{"compound": "amorphous SiO2 with 4.1 OH per nm²", "system": "Si atom (in H8NSi3; bonded to 3 H and N; one of 2 alike) of the adsorbed product of the step O-H* + SiH3(NSi2H6) → O-SiH2(NSi2H6)* + H2, coverage 0.69 per nm²", "method": "PBEsol ΔSCF on r2SCAN+rVV10 geometries", "remark": "its lab check passed, but had no case like this; one small patch, and a learned potential made the glass; the surface is metastable, as it has a lower form; the product may have lower forms", "core-level Si 2p3/2 binding energy (from the vacuum level of the adsorbate-free surface, calibrated to one measured line) [eV]": 106.55, "core-level Si 2p3/2 binding-energy shift (relative to the substrate's own line) [eV]": -2.04}
{"compound": "asymmetric 21.8° grain boundary (1 -5 3)/(1 -17 5) (Σ21) in fcc Rh", "method": "DFT (r2SCAN)", "radius of the largest interstitial hole, to the nearest nucleus [Å]": 2.18}
{"compound": "zinc-blende boron phosphide", "space_group": "F-43m", "system": "Al in an interstitial position, charge state +3", "method": "hybrid DFT (HSE06)", "remark": "from a small supercell, whose images affect the defect strongly", "distance from Al to B (the 4 nearest B) [Å]": 2.05, "stretching force constant between Al and B (the 4 nearest B) [eV/Å²]": 8.8, "distance from Al to P (the 6 nearest P) [Å]": 2.38, "stretching force constant between Al and P (the 6 nearest P) [eV/Å²]": 6.9}
{"compound": "O-vacancy defect in a-In-Ga-Zn-O of metal composition In:Ga:Zn = 1:4:1 (atomic)", "method": "HISS", "remark": "a learned potential made the glass; not checked against measurements", "standard deviation over samples of the transition level (+2/0, between each charge's most stable site) [eV]": 0.18}
{"compound": "a-InGaZnO4 (low density, 5.53 g/cc)", "system": "In atom (bonded to 5 O at 2.01 to 2.20 Å), defect-free, melt-quenched sample 4", "method": "DFT (r2SCAN)", "remark": "such values missed their lab check, which had only other elements; a learned potential made the glass", "quadrupole coupling C_Q of ¹¹⁵In [MHz]": -139, "field-gradient asymmetry η": 0.47}
{"compound": "a shorted capacitor of wurtzite AlN (0001) between B-ended TiB2(0001) electrodes", "system": "8 cation planes thick, AlB2-type TiB2 strained to fit the film, abrupt single-domain model", "method": "r2SCAN+rVV10", "remark": "not checked against measurements", "lower principal strain of the electrode to fit the film (positive if tensile) [%]": 2.6, "higher principal strain of the electrode to fit the film (positive if tensile) [%]": 2.6}
{"compound": "m-ZrO2(-111) hydroxylated with 4.5 bridging OH nm⁻²", "system": "reaction MoCl5 → MoCl4* + Cl* at a full inhibitor layer of (dimethylamino)trimethylsilane (bound by SiMe3(NMe2) + H* → SiC3H9* + C2H7N; 3.0 per nm²), supercell area of 1.33 nm²", "method": "rev-vdW-DF2//r2SCAN+rVV10", "remark": "not checked against measurements; from a constrained structure, not a true saddle; the top may be a constrained point on the way into the layer", "transition-state energy (relative to the separated reactants) [eV]": 0.93, "shift of the transition-state energy by the inhibitor (inhibited less uninhibited surface, each at its best site) [eV]": 3.41}
{"compound": "a-In–Ga–Zn–O with cation ratio In:Ga:Zn = 1:2:1", "system": "In atom (neighbours O at 2.14, 2.15, 2.26 and 2.26 Å; H at 2.23 Å; nearest metal Zn at 3.02 Å; 1.71 Å from the defect) with the most spin in its sphere at an O vacancy holding one H (charge 0; as H on metal; the missing O was bonded to 2 In, 1 Ga and 1 Zn; nearest metals In at 1.7 Å, Zn at 1.9 Å, Ga at 2.5 Å, In at 2.7 Å and Zn at 3.9 Å)", "method": "LAK on r2SCAN geometries", "remark": "a learned potential made the glass; this form is never the stable one in HSE06", "net s spin on the atom (in its PAW sphere) [electrons]": 0.099, "net p spin on the atom (in its PAW sphere) [electrons]": 0.065, "net d spin on the atom (in its PAW sphere) [electrons]": 0.002}
{"compound": "diffusion of zinc atoms along the Σ9 coincidence-site-lattice symmetric tilt boundary (221)[1-10] in fcc copper", "method": "DFT (PBEsol)", "remark": "the same calculation in r2SCAN missed its lab check", "segregation energy from its most stable site in bulk Cu (negative if bound) [eV]": -0.06}
{"compound": "boron nitride", "space_group": "F-43m", "system": "Zn-for-B substitution, charge -1, atom: B with 4 N at 1.50 to 1.59 Å, 2.6 Å from the defect", "method": "r2SCAN ΔSCF", "remark": "such values missed their lab check, which had only other elements", "core-level B 1s binding-energy shift (relative to the perfect crystal) [eV]": -0.74, "initial-state part of the B 1s shift (relative to the perfect crystal) [eV]": -0.76, "final-state (screening) part of the B 1s shift (relative to the perfect crystal) [eV]": 0.02}
{"compound": "hafnium oxide", "space_group": "Pca21", "system": "Ru in an interstitial position", "method": "hybrid DFT (HSE06)", "distance from the Ru atom to its nearest neighbour, O (charge +5) [Å]": 1.89, "distance from the Ru atom to its nearest neighbour, O (charge +4) [Å]": 1.90, "distance from the Ru atom to its nearest neighbour, O (charge +3) [Å]": 1.94, "distance from the Ru atom to its nearest neighbour, O (charge +2) [Å]": 2.01, "distance from the Ru atom to its nearest neighbour, O (charge +1) [Å]": 2.01, "distance from the Ru atom to its nearest neighbour, O (charge 0) [Å]": 2.02}
{"compound": "beta-Si3N4 (0001) surface, 6.0 NH2/nm² + 6.0 NH/nm²", "system": "reaction N-H* + SiH3(NSi2H6) → N-SiH2(NSi2H6)* + H2 (first ligand exchange), surface supercell of 1.50 nm²", "method": "transition-state theory on rev-vdW-DF2//r2SCAN+rVV10", "remark": "r2SCAN+rVV10 missed its lab check on barriers", "log10 of the rate of crossing the barrier in s⁻¹ (from the gas at 1 Torr, per free site, 100 °C)": -10.9, "log10 of the rate of crossing the barrier in s⁻¹ (from the gas at 1 Torr, per free site, 200 °C)": -8.9, "log10 of the rate of crossing the barrier in s⁻¹ (from the gas at 1 Torr, per free site, 300 °C)": -7.5, "log10 of the rate of crossing the barrier in s⁻¹ (from the gas at 1 Torr, per free site, 400 °C)": -6.6, "log10 of the rate constant of crossing the barrier in s⁻¹ (from the adsorbed state, 100 °C)": -3.4, "log10 of the rate constant of crossing the barrier in s⁻¹ (from the adsorbed state, 200 °C)": -0.4}
{"compound": "B-substituted wurtzite Al0.67Sc0.33N (8.33% cation-site substitution)", "system": "(0001) epitaxial film, +3% biaxial strain, alloy modeled by one Al28Sc16B4N48 SQS", "method": "DFT (PBEsol)", "remark": "not checked against measurements", "longitudinal sound speed along c at open circuit [km/s]": 7.69}
{"compound": "pair of neutral Sn and Ta atoms in vacuum", "system": "zero of energy at infinitely separated atoms, lowest electronic state obtained", "method": "scalar-relativistic r2SCAN", "remark": "not checked against measurements; lacks spin-orbit coupling, which matters here", "interaction energy (1.1 Å apart) [eV]": 179.8, "interaction energy (1.2 Å apart) [eV]": 117.9, "interaction energy (1.3 Å apart) [eV]": 77.42, "interaction energy (1.4 Å apart) [eV]": 50.82, "interaction energy (1.5 Å apart) [eV]": 33.29, "interaction energy (1.6 Å apart) [eV]": 21.68}
{"compound": "Cr(CO)6 adsorbed on a bare NiSi(010) slab, Pnma convention with the shortest lattice constant along b", "system": "coverage 0.89 per nm², reacted: split into CrC5O5 (on Ni and Si) and CO (on Ni), 1 Cr-C bond opened", "method": "vdW-DF2", "remark": "not checked against measurements; the thin slab distorts; the surface is metastable, as it has a lower form; other products may be lower", "reactive adsorption energy from the gas (negative if exothermic) [eV]": -0.30}
{"compound": "TS2 (aqueous Si–O cleavage by OH⁻, Si(OH)3-OSiH3 cluster model of SiO2)", "system": "no further explicit waters, etchant at 1 mol/L, associative path; at this point: Si-O breaks", "method": "ωB97M-V/SMD//B3LYP-D4", "Si-O Wiberg bond order (bond to the leaving group)": 0.22, "intrinsic atomic orbital charge on the central Si [e]": 1.90, "intrinsic atomic orbital charge on the leaving O [e]": -1.12}
{"compound": "P21/c Hf0.5Zr0.5O2 with 6.25% of the cations replaced by La, charge-balanced by O vacancies at 1.56% site concentration", "system": "lattice-matched to the polar phase's (001) plane under -2% biaxial strain, own minimum-energy orientation, cation disorder from a single Hf15Zr15La2O63 SQS", "method": "DFT (PBEsol)", "remark": "not checked against measurements", "shortest edge of the pseudocubic cell [Å]": 4.959, "middle edge of the pseudocubic cell [Å]": 5.166, "longest edge of the pseudocubic cell [Å]": 5.367}
{"compound": "scandium trialuminide", "space_group": "Pm-3m", "system": "isolated 1.18 nm thick (111) slab, 5 atomic planes, ordered array of 3.5 N adatoms per nm² on the upper surface", "method": "PBEsol on rescaled r2SCAN geometries", "density of states at the Fermi level (per atom of the conductor) [states/(eV atom)]": 0.376}
{"compound": "a-In–Ga–Zn–O with cation ratio In:Ga:Zn = 2:1:2", "system": "O atom (neighbours Ga at 1.86 Å (which has 4 O), Zn at 1.88 Å (4 O), In at 2.10 Å (5 O)), sample 2, generated by quenching, no defect introduced, smeared by 1 eV, energy axis anchored to the peak position measured for ZnO", "method": "LAK with a full core hole on r2SCAN geometries", "remark": "not checked against measurements; a learned potential made the glass", "peak cross-section of the O K-edge absorption (1st of 3 peaks) [Mb]": 1.11, "peak cross-section of the O K-edge absorption (2nd of 3 peaks) [Mb]": 1.11, "peak cross-section of the O K-edge absorption (3rd of 3 peaks) [Mb]": 0.54}
{"compound": "thermal ALD of Ni2Si on Ni-terminated δ-Ni2Si(100) (axes b < a < c) from Ni(dmap)2, then SiH4, then H2", "system": "doses: 10 Pa for 2 s then 100 Pa for 10 s then 100 Pa for 10 s, with 5 s purges, dmap: 1-dimethylamino-2-propoxide", "method": "a mean-field microkinetic model on r2SCAN+rVV10//rev-vdW-DF2 (worse than guessing on published processes)", "remark": "this model missed its lab check; growth from the precursor alone may be false; the model has no sink for the precursor's carbon, so any that stays limits growth; saturation is unsure, as dense layers rebuild the surface; self-limited growth, off the film's composition", "net Ni growth per cycle (300 °C) [atoms/nm²]": 4.7, "net Si growth per cycle (300 °C) [atoms/nm²]": 9.4, "net Ni growth per cycle (400 °C) [atoms/nm²]": 3.5, "net Si growth per cycle (400 °C) [atoms/nm²]": 7.0}
{"compound": "a-InGaO (In:Ga = 1:1)", "system": "O atom (neighbours Ga at 1.84 Å (which has 4 O), Ga at 1.85 Å (4 O), In at 2.39 Å (4 O); 3.16 Å from the defect) at an O vacancy holding one H (charge -1; as H on metal; the missing O was bonded to 3 In; nearest metals In at 1.6 Å, In at 2.1 Å, Ga at 3.1 Å, In at 3.5 Å and In at 3.6 Å)", "method": "LAK on r2SCAN geometries", "remark": "such values missed their lab check; a learned potential made the glass; it may ionize in a larger cell; metals trap two of the electrons, and in HSE06 such forms are almost never as stable as charge +1", "quadrupole coupling C_Q of ¹⁷O [MHz]": 4.84, "field-gradient asymmetry η": 0.30}
{"compound": "diamond-cubic Ge", "space_group": "Fd-3m", "system": "Co on Ge's site, net spin 2 μB at charge -1 and 3 μB at charge -2", "method": "DD-r2SCAN", "remark": "depends on the cell's size; this level is far from its measurements; such values missed their lab check", "emission width at 0 K (electron capture at charge -1) [eV]": 0.05, "emission width at 0 K (hole capture at charge -2) [eV]": 0.04}
{"compound": "RhAl", "space_group": "Pm-3m", "system": "interstitial H", "method": "LAK + defect scattering theory", "remark": "not checked against measurements", "residual resistivity in the dilute limit [μΩ cm per at.%]": 5.99}
{"compound": "a-InGaO (In:Ga = 1:2)", "system": "O atom (bonded to 1 In and 2 Ga at 1.83 to 2.19 Å), defect-free, melt-quenched sample 2", "method": "LAK on r2SCAN geometries", "remark": "such values missed their lab check; a learned potential made the glass", "quadrupole coupling C_Q of ¹⁷O [MHz]": -4.72}
{"compound": "Cl adatom on free-standing monolayer GaS", "method": "r2SCAN+rVV10", "remark": "such values missed their lab check", "transition level above valence band (+1/0) [eV]": 1.15, "transition level below conduction band (+1/0) [eV]": 1.66, "transition level relative to the vacuum level (+1/0) [eV]": -5.34, "transition level above valence band (0/-1) [eV]": 1.67, "transition level below conduction band (0/-1) [eV]": 1.14, "transition level relative to the vacuum level (0/-1) [eV]": -4.83}
{"compound": "NiAl (CsCl prototype), Σ5 (210)[001] symmetric tilt GB, Al on Ni site", "system": "one antisite atom per 0.73 nm²", "method": "RPBE", "remark": "not checked against measurements", "Rice-Wang change in the work of separation per antisite atom (negative if embrittling) (antisite atom at its most stable site on either fracture surface) [eV]": -0.84}
{"compound": "B3-type AlN with cation-site occupancies of 16.7% Ca and 8.33% Ta", "system": "no applied stress, one SQS realization with cell contents Al36Ca8Ta4N48", "method": "HSE06 on r2SCAN+rVV10 geometries", "remark": "not checked against measurements", "energy relative to the wurtzite phase [meV per formula unit]": 121.0}
{"compound": "gas-phase dissociative ionization e⁻ + SbH2Ph → SbHPh + H⁺ + 2 e⁻", "method": "CCSD(T)//ωB97X-D3(BJ)", "remark": "not checked against measurements", "thermochemical threshold energy at 0 K [eV]": 16.31}
{"compound": "gas-phase dissociative electron attachment e⁻ + HfCpBr → HfBr + Cp⁻", "method": "ωB97M-V//ωB97X-D3(BJ)", "remark": "not checked against measurements; a ground state's spin is unsure; spin-contaminated", "thermochemical threshold energy at 0 K [eV]": 2.90}
{"compound": "an isolated pair of neutral Fe and Se atoms", "system": "lowest electronic state found, relative to the separate atoms", "method": "scalar-relativistic PBE0", "remark": "not checked against measurements", "interaction energy (0.25 Å apart) [eV]": 9195.5, "interaction energy (0.3 Å apart) [eV]": 6021.1, "interaction energy (0.35 Å apart) [eV]": 4096.7, "interaction energy (0.4 Å apart) [eV]": 2769.7, "interaction energy (0.45 Å apart) [eV]": 1935.6, "interaction energy (0.5 Å apart) [eV]": 1400.1}
{"compound": "gaseous RuI2(CO)4", "system": "name: tetracarbonyldiiodoruthenium", "method": "binary-encounter-Bethe (BEB) theory on Hartree-Fock orbitals with an ωB97M-V threshold", "remark": "not checked against measurements; Hartree-Fock's electronic state may differ from DFT's", "electron-impact ionization rate coefficient (Maxwellian electrons, kT = 2 eV) [m³/s]": 1.3e-15, "electron-impact ionization rate coefficient (Maxwellian electrons, kT = 3 eV) [m³/s]": 8.1e-15, "electron-impact ionization rate coefficient (Maxwellian electrons, kT = 5 eV) [m³/s]": 4.3e-14, "electron-impact ionization rate coefficient (Maxwellian electrons, kT = 10 eV) [m³/s]": 1.9e-13}
{"compound": "polar orthorhombic (Pca21) Hf0.5Zr0.5O2 with Si on 6.25% of the cation sites", "system": "(111) film at -1% biaxial strain, one quasi-random Hf15Zr15Si2O64 cell, uniform polarization reversal with the polar and spacer layers swapping roles", "method": "r2SCAN+rVV10", "remark": "another path to the same state is lower", "volume per cation site (at the transition state) [Å³]": 34.03, "calculated band gap (at the transition state) [eV]": 4.97}